DFT results

SrCaZn2Sn2 [P-3m1], Sn-119 Moessbauer spectrometry
functional: r²SCAN
Sn isomer shift relative to CaSnO3 or SnO2: 1.73 mm/s
ΔEQ(Sn): 0.36 mm/s
principal EFG component Vzz at the Sn site: -4.30 ×10²¹ V/m²
asymmetry parameter of the electric field gradient at Sn: 0.00

Cd(IO3)F [P2_12_12_1]
functional: r²SCAN
formation energy: -1.09 eV/atom

Rb3ScNp2S6 [C2/m]
functional: r2SCAN+rVV10
formation energy: -1.94 eV/atom

RbAuS [Cmcm]
functional: r2SCAN+rVV10
shear elastic modulus: 9.6 GPa
elastic modulus (E): 25.1 GPa
Poisson ratio: 0.30
mass density: 6.05 g/cm3
hydrostatic bulk modulus: 20.2 GPa
A^U: 2.8